DFT results

With r2SCAN molecular dynamics, we obtain for one impact of a neutral 25 eV Xe atom on Cu(111) without adsorbates (θ = 0°, trajectory passing 0.71 Å from one outermost Cu and 1.90 Å from a second outermost Cu, substrate at 0 K) (remark: one trajectory, not a mean) a greatest depth of the Xe (below the host's highest atom, negative above it) of -0.43 Å, a closest approach of the projectile to any Cu atom of 1.76 Å and a greatest recoil energy of any of the slab's Cu atoms of 11.00 eV.